According to r²SCAN, a (101)-oriented orthorhombic PbCdO₃·H₂O surface (Amm2) (remark: may be polar) has an E_surf of 0.80 J/m2. At the r²SCAN level, a (130)-oriented orthorhombic KSn₂I₄Br surface (Cmcm) shows an E_surf of 0.06 J/m2. At the r²SCAN level, a (20-21)-oriented hexagonal Pt₃B surface (P6₃22) shows an E_surf of 1.60 J/m2. According to LDA, a (110)-oriented tetragonal Sr₄PtBO₃N surface (P4/nmm) has an E_surf of 0.78 J/m2. At the r²SCAN level, the (120) surface of B4As3P (Pmn21) shows an E_surf of 1.40 J/m2. According to PBEsol, a (11-20)-oriented rhombohedral Zr₃N₄ surface (R3m) has an E_surf of 1.86 J/m2. According to r²SCAN, a (103)-oriented orthorhombic MnNi₂ surface (Immm) has an E_surf of 2.10 J/m2. According to r²SCAN, a (211)-oriented cubic ScCu₂₄Al₇ surface (Pm-3m) has an E_surf of 1.65 J/m2. According to r2SCAN+rVV10, a (111)-oriented orthorhombic PaCo surface (Cmcm) (non-spin-polarized) (remark: perhaps lowered by a distortion) has an E_surf of 1.67 J/m2. According to r²SCAN, a (11-1)-oriented monoclinic TlCdB₅O₁₀ surface (P2₁/c) has an E_surf of 0.79 J/m2. At the r²SCAN level, a (110)-oriented cubic Gd₅Rh₁₁ surface (F-43m) shows an E_surf of 1.85 J/m2. At the r²SCAN level, a (0001)-oriented Ti₃AlC₂ MAX phase surface shows an E_surf of 2.12 J/m2. According to r2SCAN+rVV10, a (310)-oriented cubic ordered AcAs₀.₂₅P₀.₇₅ surface (Pm-3m) has an E_surf of 0.99 J/m2. At the r²SCAN level, a (211)-oriented pyrochlore In₂Ru₂O₇ surface (remark: may be polar) shows an E_surf of 1.56 J/m2. At the r²SCAN level, a (101)-oriented marcasite-type RuSb₂ surface (Pnnm) shows an E_surf of 1.14 J/m2. According to r²SCAN, a (100)-oriented tetragonal BaCu₂O₂ surface (I4₁/amd) has an E_surf of 0.65 J/m2.